r2SCAN gives Co3Fe3Ni3Pd2Pt (Pm) (remark: doubtful: it includes the strain energy of another functional's geometry) a ΔH_mix relative to FeCoPtNi (Pm) and FeCoPdNi (Pm) of 19.73 meV atom⁻¹.